Calculated properties

Calculations on CaTl<sub>2</sub>Br<sub>4</sub> (space group C2/m) with PET-OMAD-S (machine-learned potential) yield an average volume per atom of 33 Å³/atom.
Calculations on NbVS<sub>5</sub> (space group P2<sub>1</sub>/m) with r²SCAN+D3(BJ) yield an average volume per atom of 18 Å³/atom.